Simulation summary

We ran MACE-MPA-0 (machine-learned potential) on Sc2InAlN4 (space group Pmmm) and found that its E_form is -1.1 eV/atom.